According to HSE06@PBE, a (010) slab of ordered Sn$_{0.5}$Si$_{0.5}$O$_2$ in No. 65 (6.4 Å thick layer) has an E$_{vac}$ − E$_{VBM}$ of 8.87 eV.